Q: What does transition-state theory on optB88-vdW//r2SCAN+rVV10 give for tetrakis(ethylmethylamido)hafnium adsorbed on a full inhibitor layer of acetylacetone (enol) (bound by Hacac + NH2* → C5H7O2* + NH3; 3.4 per nm²) on a-Si3N4 slab terminated by NH2 (4.3 nm⁻²) and NH (4.3 nm⁻²) (1.16 nm² cell, gas at 10 Pa) (remark: not checked against measurements; one patch of a glass that a learned potential made; the slab has a lower form; with estimated vibrations)?
A: The log₁₀ of the equilibrium fractional surface coverage of the undissociated molecule at 250 °C, reactions excluded is -7.5.

Q: What does transition-state theory on ωB97M-V//r2SCAN+rVV10 give for (tert-butyl)(dimethylamino)dimethylsilane adsorbed on amorphous SiO2 with 4.1 OH/nm² (1.45 nm² cell, gas at 10 Pa) (remark: not checked against measurements; one patch of a glass that a learned potential made; the slab has a lower form)?
A: The log₁₀ of the equilibrium fractional surface coverage of the undissociated molecule at 250 °C, reactions excluded is -5.9.

Task: estimate the transition-state theory on optB88-vdW//r2SCAN+rVV10 result for (1-ethyl-1,4-cyclohexadiene)(ethylbenzene)ruthenium adsorbed on a full inhibitor layer of aniline (bound by aniline → C6H6N* + ½ H2; 4.5 per nm²), less one molecule per cell, on bare TiN(100) (1.78 nm² cell, gas at 10 Pa) (remark: not checked against measurements; its electronic state is in doubt; with estimated vibrations).
Answer: log₁₀ of the equilibrium fractional surface coverage of the undissociated molecule at 250 °C, reactions excluded -5.4

Task: estimate the transition-state theory on r2SCAN+rVV10 result for HfCl4 adsorbed on a full inhibitor layer of butylphosphonic acid (bound by BuPO3H2 + OH* → PC4H10O3* + H2O; 5.4 per nm²) on amorphous Al2O3 with 7.2 OH/nm² (1.11 nm² cell, gas at 10 Pa) (remark: not checked against measurements; one patch of a glass that a learned potential made; the reference layer relaxed to a lower form; the slab has a lower form; with estimated vibrations).
Answer: log₁₀ of the equilibrium fractional surface coverage of the undissociated molecule at 250 °C, reactions excluded -9.5

Task: estimate the transition-state theory on optB88-vdW//r2SCAN+rVV10 result for (cyclopentadienyl)tris(dimethylamido)hafnium adsorbed on a full inhibitor layer of aniline (bound by aniline → C6H6N* + ½ H2; 5.4 per nm²) on clean Cu(111) (1.48 nm² cell, gas at 10 Pa) (remark: not checked against measurements; with estimated vibrations).
Answer: log₁₀ of the equilibrium fractional surface coverage of the undissociated molecule at 250 °C, reactions excluded -8.5

Q: What does transition-state theory on r2SCAN+rVV10 give for (1-ethyl-1,4-cyclohexadiene)(ethylbenzene)ruthenium adsorbed on clean Pt(111) (1.07 nm² cell, gas at 10 Pa) (remark: crowded by its periodic images; its electronic state is in doubt; the adsorbed molecule has a nearly broken bond)?
A: The log₁₀ of the equilibrium fractional surface coverage of the undissociated molecule at 250 °C, reactions excluded is 0.0.

Q: What does transition-state theory on optB88-vdW//r2SCAN+rVV10 give for pyrrole adsorbed on bare W(110) (1.13 nm² cell, gas at 10 Pa) (remark: not checked against measurements)?
A: The log₁₀ of the equilibrium fractional surface coverage of the undissociated molecule at 250 °C, reactions excluded is 0.0.

Task: estimate the transition-state theory on r2SCAN+rVV10 result for Mo(CO)6 adsorbed on a full inhibitor layer of benzotriazole (bound by benzotriazole → C6H5N3*; 2.0 per nm²) on clean Mo(110) (1.54 nm² cell, gas at 10 Pa) (remark: not checked against measurements; with estimated vibrations).
Answer: log₁₀ of the equilibrium fractional surface coverage of the undissociated molecule at 250 °C, reactions excluded -7.3

Q: What does transition-state theory on optB88-vdW//r2SCAN+rVV10 give for butanethiol adsorbed on GaN(0001) with 0.75 ML OH + 0.25 ML H2O on the surface Ga atoms (1.05 nm² cell, gas at 10 Pa) (remark: not checked against measurements; the polar slab has an unscreened field; the slab has a lower form)?
A: The log₁₀ of the equilibrium fractional surface coverage of the undissociated molecule at 250 °C, reactions excluded is -6.8.

Q: What does transition-state theory on r2SCAN+rVV10 give for tetrakis(dimethylamido)hafnium adsorbed on a full inhibitor layer of methoxytrimethylsilane (bound by SiMe3(OMe) → SiC4H11O* + ½ H2; 2.5 per nm²), less one molecule per cell, on clean Ru(0001) (1.57 nm² cell, gas at 10 Pa) (remark: not checked against measurements; with estimated vibrations)?
A: The log₁₀ of the equilibrium fractional surface coverage of the undissociated molecule at 250 °C, reactions excluded is -2.6.

Q: What does transition-state theory on ωB97M-V//r2SCAN+rVV10 give for H2 adsorbed on amorphous HfO2 with 6.7 OH per nm², carrying the product of O-H* + MoO2Cl2 → O-MoO2Cl* + HCl (1.19 nm² cell, gas at 10 Pa) (remark: not checked against measurements; one patch of a glass that a learned potential made)?
A: The log₁₀ of the equilibrium fractional surface coverage of the undissociated molecule at 250 °C, reactions excluded is -7.3.

Q: What does transition-state theory on r2SCAN+rVV10 give for (tert-butyl)phosphine adsorbed on hydrogen-terminated silicon (110) surface with one H atom on each topmost Si (1.25 nm² cell, gas at 10 Pa) (remark: not checked against measurements)?
A: The log₁₀ of the equilibrium fractional surface coverage of the undissociated molecule at 250 °C, reactions excluded is -9.7.

Task: estimate the transition-state theory on HSE06-D3(BJ)//r2SCAN+rVV10 result for HfCl4 adsorbed on 4H-SiC(0001), with one H on each top Si atom (0.98 nm² cell, gas at 10 Pa) (remark: not checked against measurements; on the hexagonally stacked one of this polytype's two terraces).
Answer: log₁₀ of the equilibrium fractional surface coverage of the undissociated molecule at 250 °C, reactions excluded -8.0

Q: What does transition-state theory on r2SCAN+rVV10 give for HfCl4 adsorbed on bare Co(0001) (0.84 nm² cell, gas at 10 Pa)?
A: The log₁₀ of the equilibrium fractional surface coverage of the undissociated molecule at 250 °C, reactions excluded is 0.0.